Formula & Case & Method & Remark & Log10 of the forward rate constant in s⁻¹ (200 °C) & Log10 of the forward rate constant in s⁻¹ (300 °C) & Log10 of the forward rate constant in s⁻¹ (400 °C) \\
\hline
Ir(CH$_2$CHCH$_2$)(CO)$_3$* dissociation to Ir(CH$_2$CCH$_2$)(CO)$_3$* + H* on NH/Ir(211) with 7.7 NH species/nm² & A = 1.82 nm² & harmonic transition-state theory on optB88-vdW//rev-vdW-DF2 & the same calculation in rev-vdW-DF2 missed its lab check on clean surfaces' barriers; an adsorbed state may be short-lived; it may split as it lands; the barrier may be far too high, as the path may not begin at the reactant's lowest pose; may be too fast, as any rise to the separated fragments isn't counted & 8.0 & 8.9 & 9.5 \\